a-SiO2 with 1.4 free OH/nm², one impact of a neutral 25 eV Ar atom, incident along the normal, on a line that passes 1.52 Å from O 3.6 Å below the top and 1.12 Å from O 6.3 Å below the top, slab at 0 K, depths below the host's highest atom, negative above it by r2SCAN molecular dynamics (remark: one trajectory, not a mean; a learned potential made the glass) → distance between the projectile and the closest atom at time 37.5 fs 1.91 Å, distance between the projectile and the closest atom at time 44.3 fs 2.21 Å, distance between the projectile and the closest atom at time 67.5 fs 1.66 Å, distance between the projectile and the closest atom at time 129 fs 2.33 Å, distance between the projectile and the closest atom at time 250.5 fs 3.18 Å, distance between the projectile and the closest atom at time 372 fs 3.01 Å
p(2×2)-reconstructed clean Si(100) with buckled dimers, one impact of a neutral 50 eV Ar atom, incident at 75° from the normal, on a line that passes 1.56 Å from Si at the top and 1.55 Å from Si 0.7 Å below the top, slab at 0 K, depths below the host's highest atom, negative above it by r2SCAN molecular dynamics (remark: one trajectory, not a mean) → distance between the projectile and the closest atom at time 25.9 fs 2.85 Å, distance between the projectile and the closest atom at time 30.1 fs 2.34 Å, distance between the projectile and the closest atom at time 38.8 fs 1.79 Å, distance between the projectile and the closest atom at time 52 fs 2.85 Å, distance between the projectile and the closest atom at time 79.2 fs 2.75 Å, distance between the projectile and the closest atom at time 106.1 fs 3.30 Å
bare Pt(111), one impact of a neutral 6.8 eV Xe atom, incident at 45° from the normal, on a line that passes 0.92 Å from Pt at the top and 1.05 Å from Pt at the top, slab at 0 K, depths below the host's highest atom, negative above it by r2SCAN molecular dynamics (remark: one trajectory, not a mean) → distance between the projectile and the closest atom at time 1.3 fs 4.44 Å, distance between the projectile and the closest atom at time 24 fs 3.91 Å, distance between the projectile and the closest atom at time 44.4 fs 3.50 Å, distance between the projectile and the closest atom at time 64.9 fs 3.17 Å, distance between the projectile and the closest atom at time 85.6 fs 2.82 Å, distance between the projectile and the closest atom at time 107.4 fs 2.27 Å
bare monoclinic HfO2(-111), one impact of a neutral 50 eV Ar atom, incident along the normal, aimed at a point 0.1 Å from the highest atom, which is O, on a line that passes 0.10 Å from O at the top and 1.82 Å from Hf 0.9 Å below the top, slab at 0 K, depths below the host's highest atom, negative above it by r2SCAN molecular dynamics (remark: one trajectory, not a mean) → distance between the projectile and the closest atom at time 30.8 fs 2.15 Å, distance between the projectile and the closest atom at time 61.9 fs 2.54 Å, distance between the projectile and the closest atom at time 90.6 fs 2.83 Å, distance between the projectile and the closest atom at time 115.9 fs 3.23 Å, distance between the projectile and the closest atom at time 163.7 fs 3.94 Å, distance between the projectile and the closest atom at time 189.3 fs 4.08 Å
rearranged a-Si3N4 + F + NH system, one impact of a neutral 25 eV Ar atom, incident along the normal, aimed at a point 0.1 Å from the highest Si atom, on a line that passes 0.69 Å from F 0.6 Å above the top and 0.10 Å from Si 0.8 Å below the top, slab at 0 K, depths below the host's highest atom, negative above it by r2SCAN molecular dynamics (remark: one trajectory, not a mean; a learned potential made the glass) → distance between the projectile and the closest atom at time 64.7 fs 2.37 Å, distance between the projectile and the closest atom at time 102.2 fs 2.64 Å, distance between the projectile and the closest atom at time 118.7 fs 2.68 Å, distance between the projectile and the closest atom at time 135.2 fs 2.91 Å, distance between the projectile and the closest atom at time 167.8 fs 3.64 Å
pristine tungsten (100) surface, one impact of a neutral 25 eV He atom, perpendicular impact on a slab at 0 K, lateral offsets of 0.70 Å from an uppermost W and 1.64 Å from W lying 1.5 Å below the top, depth positive below the highest host atom by r2SCAN molecular dynamics (remark: one trajectory, not a mean) → distance between the projectile and the closest atom at time 10.8 fs 1.46 Å, distance between the projectile and the closest atom at time 12.8 fs 1.97 Å, distance between the projectile and the closest atom at time 19 fs 1.70 Å, distance between the projectile and the closest atom at time 25 fs 1.73 Å, distance between the projectile and the closest atom at time 31.1 fs 1.86 Å, distance between the projectile and the closest atom at time 36.9 fs 3.58 Å
pristine copper (111) surface, one impact of a neutral 5 eV F atom, normal incidence, aimed 0.1 Å from the topmost Cu atom, impact parameters 0.10 Å to top-layer Cu and 1.36 Å to Cu lying 2.1 Å below the top, slab temperature 0 K, depth measured from the topmost host atom (negative above it) by r2SCAN molecular dynamics (remark: one trajectory, not a mean) → distance between the projectile and the closest atom at time 54.6 fs 3.47 Å, distance between the projectile and the closest atom at time 70.7 fs 3.83 Å
single layer of MoS2, one impact of a neutral 5 eV Cl atom, incident along the normal, aimed at a point 0.1 Å from the highest Mo atom, on a line that passes 1.77 Å from S at the top and 1.80 Å from S at the top, slab at 0 K, depths below the host's highest atom, negative above it by r2SCAN molecular dynamics (remark: one trajectory, not a mean) → distance between the projectile and the closest atom at time 1.3 fs 3.73 Å, distance between the projectile and the closest atom at time 13 fs 3.19 Å, distance between the projectile and the closest atom at time 24.8 fs 2.68 Å, distance between the projectile and the closest atom at time 40.9 fs 2.18 Å, distance between the projectile and the closest atom at time 47.2 fs 2.08 Å, distance between the projectile and the closest atom at time 75.6 fs 2.30 Å
free sheet of graphene, one impact of a neutral 35 eV Ar atom, incident along the normal, aimed at a point 0.1 Å from the middle of the widest gap between the top atoms, on a line that passes 1.32 Å from C at the top and 1.36 Å from C at the top, slab at 0 K, depths below the host's highest atom, negative above it by r2SCAN molecular dynamics (remark: one trajectory, not a mean) → distance between the projectile and the closest atom at time 1 fs 3.43 Å, distance between the projectile and the closest atom at time 6 fs 2.85 Å, distance between the projectile and the closest atom at time 11.1 fs 2.30 Å, distance between the projectile and the closest atom at time 16.8 fs 1.90 Å, distance between the projectile and the closest atom at time 19.7 fs 1.82 Å, distance between the projectile and the closest atom at time 31.8 fs 2.12 Å
Si0.5Ge0.5(100)-(2×1), with one Cl on each dimer atom, one impact of a neutral 50 eV Ar atom, incident along the normal, aimed at a point 0.1 Å from the middle of the widest gap between the top atoms, on a line that passes 1.85 Å from Ge 1.2 Å below the top and 0.23 Å from Ge 2.5 Å below the top, slab at 0 K, depths below the host's highest atom, negative above it by r2SCAN molecular dynamics (remark: one trajectory, not a mean) → distance between the projectile and the closest atom at time 0.8 fs 3.72 Å, distance between the projectile and the closest atom at time 5 fs 3.29 Å, distance between the projectile and the closest atom at time 9.2 fs 2.94 Å, distance between the projectile and the closest atom at time 13.4 fs 2.71 Å, distance between the projectile and the closest atom at time 17.6 fs 2.63 Å, distance between the projectile and the closest atom at time 21.9 fs 2.72 Å